DFT results

DFT (r2SCAN) run on Nb2C (niobium subcarbide) (P-3m1, trigonal), Mg substituting for Nb (Mg_{Nb}), 1 in every 18 substituted finished: density of states within about 0.4 eV of the Fermi level = 0.430 states/eV per atom
r2SCAN+rVV10 run on Pt-Au-Cu-In compound PtAuCuIn (I-4m2, tetragonal) finished: density of states within about 0.4 eV of the Fermi level = 0.297 states/eV per atom
hybrid DFT (HSE06) run on WTi2Si2C5 (R3m, rhombohedral) (remark: doubtful: the average over energy may be far from the value at the Fermi level itself, and can even change the other way) finished: density of states within about 0.4 eV of the Fermi level = 0.228 states/eV per atom
DFT (r2SCAN) run on titanium tantalum niobium carbide (Ti3Ta4NbC4) (P3m1, trigonal), neutral Ta self-interstitial (Ta_{i}), 48-atom host supercell finished: density of states within about 0.4 eV of the Fermi level = 0.514 states/eV per atom